First-principles data

## Fe3GaAl2 [P4/mmm]
DFT (LDA) results
remark: doubtful
magnetic moment: 0.3 μB per atom

## Ru2CuAg3 [Amm2], -0.75% biaxial strain parallel to (001)
DFT-r2SCAN results
magnetic moment: 0.7 μB per atom

## Al2CoIr2 [I4/mmm]
DFT-HSE06 results
magnetic moment: 0.7 μB per atom

## VOF2 [C2/c]
DFT-r2SCAN results
magnetic moment: 0.2 μB per atom

## Ga3Pt4ErSr2 [P-4m2]
DFT-PBEsol results
magnetic moment: 0.3 μB per atom

## TiRbBr3 [P63/mmc]
DFT-PBEsol results
magnetic moment: 0.3 μB per atom

## Cu3Co4 [I4/mmm], -2% axial strain in the [100] direction
DFT-r2SCAN results
magnetic moment: 1.0 μB per atom

## europium oxybromide [P4/nmm], +0.8% axial strain in the [001] direction
rev-vdW-DF2 results
magnetic moment: 2.0 μB per atom

## Co2Ni9As [P4/mmm]
PBEsol+SOC results
magnetic moment: 0.6 μB per atom

## SnPt2U [P63/mmc], +2.4% biaxial strain parallel to (0001)
DFT-r2SCAN results
remark: doubtful: the cell isn't fully relaxed
magnetic moment: 0.5 μB per atom

## ZnCuCoSr [R3m], at the lattice parameters of SrPdCuZn
DFT-r2SCAN results
magnetic moment: 0.4 μB per atom

## MnMgO2 [P21/m], +2.25% shear, axes [100] and [010]
DFT-r2SCAN results
magnetic moment: 0.0 μB per atom